Computed values

Within RPBE//r2SCAN+rVV10, the reaction B-O-H* + Sn(NMe2)4 → B-O-Sn(NMe2)3* + HNMe2 (next cycle's ligand exchange; following O-H* + BCl3 → O-BCl2* + HCl and then O-BCl2* + H2O → O-BCl(OH)* + HCl and then O-BCl(OH)* + H2O → O-B(OH)2* + HCl; the grafted B is bonded to one O of the surface) on α-cristobalite SiO2(101) at a hydroxyl coverage of 4.9 nm⁻² (one OH per silanol Si) (1.63 nm² surface cell) (remark: r2SCAN+rVV10 missed its lab check on barriers; a lower path may exist) is found to have an activation barrier (from the adsorbed state) of 0.22 eV, a transition-state energy (relative to the separated reactants) of 0.29 eV, a reverse barrier (from the adsorbed products) of 0.77 eV and an overall barrier (largest rise from any state to a later one, desorption included) of 0.38 eV.
Within RPBE//r2SCAN+rVV10, the etch step (*Ge)GeH3 + HF(g) → *GeH + GeH3F(g) (HF breaking the last Ge-Ge back bond) on Ge(111) with a monolayer of H (one on each outermost Ge atom) (1.25 nm² supercell) (remark: r2SCAN+rVV10 missed its lab check on barriers) is found to have an activation barrier (from the adsorbed state) of 1.76 eV, a transition-state energy (relative to the separated reactants) of 1.75 eV and a reverse barrier (from the adsorbed products) of 1.69 eV.